{"formula": "strontium palladium copper antimonide SrPdCuSb2", "sg": "#129", "xc": "r²SCAN", "per-atom electron population of the occupied Pd(4d) states": 9.4, "EF-referenced center of mass of the occupied Pd 4d partial DOS [eV]": -3.13, "per-atom electron population of the occupied Cu(3d) states": 9.8, "EF-referenced center of mass of the occupied Cu 3d partial DOS [eV]": -3.44, "per-atom electron population of the occupied Sb(5s) states": 1.7, "EF-referenced center of mass of the occupied Sb 5s partial DOS [eV]": -9.64}
{"formula": "Cu2NiO24P6Ti3", "sg": "#1", "xc": "r2SCAN+U", "heat of formation [eV/atom]": -2.44}